Task: estimate the r²SCAN result for Cu3Au2Sn (C2/m) (-2% biaxial strain in the (010) plane).
Answer: frequency of the lowest Γ-point optical mode (negative values denote imaginary frequencies) 65.83 cm⁻¹

Q: What does MACE-MPA-0+D3(BJ) (machine-learned potential) give for Cd1 Li2 Rb2 Se4 Zn1 (C222)?
A: The frequency of the lowest Γ-point optical mode (negative values denote imaginary frequencies) is 47.38 cm⁻¹.

Q: What does MACE-MPA-0 (machine-learned potential) give for C6 Si3 Ta2 Zr1 (P3m1)?
A: The frequency of the lowest Γ-point optical mode (negative values denote imaginary frequencies) is 32.88 cm⁻¹.

Task: estimate the PBEsol result for Mo1 Sn1 W1 (I4/mmm) (ε_biax = -0.5% in the (001) plane).
Answer: frequency of the lowest Γ-point optical mode (negative values denote imaginary frequencies) 63.47 cm⁻¹